[HSE] Au1 In1 Sb4 Sn4 (P2): calculated band gap E_g = 0.00 eV
[vdW-DF3-opt2] Ba4 I2 S1 Te1 (P2/m): calculated band gap E_g = 0.00 eV